Simulation summary

[MS-PBEl] orthorhombic CuSr2SO2 in Immm: density of states within about 0.4 eV of the Fermi energy = 0.141 states/eV per atom
[GGA-PBEsol] Ti4SiC2 in Cmcm: density of states within about 0.4 eV of the Fermi energy = 0.498 states/eV per atom